DFT results

Compound, Case, Theory, Remark, Quadrupole coupling C_Q of ¹⁷O [MHz]
"a-InGaZnO4 (low density, 5.53 g/cc)", "O atom (bonded to 1 In, 1 Ga and 1 Zn; 2.92 Å from the defect) at an O vacancy holding one H (charge -1; as H on metal; the missing O was bonded to 1 In, 2 Ga and 1 Zn; nearest metals Ga at 1.8 Å, In at 2.5 Å, Ga at 2.5 Å, Zn at 2.7 Å and Zn at 2.9 Å)", HSE06 on r²SCAN geometries, "such values missed their lab check; a learned potential made the glass; it may ionize in a larger cell; metals trap two of the electrons, and in HSE06 such forms are almost never as stable as charge +1; includes a lasting rearrangement of the glass", -4.83